DFT results

[r2SCAN] Ba3RhAg in P21/m: average Bader charge of Ba = 0.95 e, average Bader charge of Rh = -1.24 e, average Bader charge of Ag = -1.60 e
[r2SCAN] FeCu in Cmme: average Bader charge of Fe = 0.13 e, average Bader charge of Cu = -0.13 e